{"compound": "a-InGaZnO4 (cooling rate 270 K/ps)", "system": "In atom (with a share of the trapped electrons; neighbours O at 2.10, 2.16 and 2.25 Å; nearest metal In at 2.81 Å; 2.71 Å from the defect) at interstitial H (charge -1; as a hydroxyl; nearest metals Zn at 2.4 Å, Zn at 2.5 Å, In at 2.7 Å, In at 2.8 Å and Ga at 3.2 Å)", "method": "r²SCAN", "remark": "a learned potential made the glass; metals trap two of the electrons, and in HSE06 such forms are almost never as stable as charge +1", "increase in s-electron count within the atomic sphere relative to the same atom without the defect": 0.21}